Simulation summary

Calculations on a Ga atom (neighbours O at 1.83, 1.91, 1.91, 1.99 and 2.13 Å; H at 2.13 Å; nearest metal Ga at 2.89 Å; 2.13 Å from the defect) at interstitial H (charge 0; as H on metal; nearest metals In at 2.0 Å, Ga at 2.1 Å, Ga at 2.7 Å, Ga at 2.7 Å and In at 2.8 Å) in melt-quenched amorphous InGaZnO₄ (quench rate 3 K/ps) with r²SCAN (remark: a learned potential made the glass; the structure isn't a minimum in HSE06; this method's Ga and In couplings were 30 to 70% too small in two measured radicals; the isotropic part lacks core polarization; this form is never the stable one in HSE06) yield an isotropic ⁶⁹Ga hyperfine coupling of -79.1 MHz, a principal ⁶⁹Ga hyperfine value (smallest in size) of -74.4 MHz, a principal ⁶⁹Ga hyperfine value (middle in size) of -81.3 MHz and a principal ⁶⁹Ga hyperfine value (largest in size) of -81.6 MHz.

Calculations on an O atom (bonded to Mo) of intact adsorbed MoOCl4 on dried amorphous SiO2, with strained, exposed Si and 1.4 free OH per nm² (coverage 0.69 per nm²) with r2SCAN ΔSCF on r2SCAN+rVV10 geometries (remark: its lab check passed, but had no case like this; one small patch, and a learned potential made the glass; the surface is metastable, as it has a lower form; at best metastable, as a reacted form is lower) yield an initial-state part of the O 1s shift (relative to the substrate's own line) of 2.41 eV.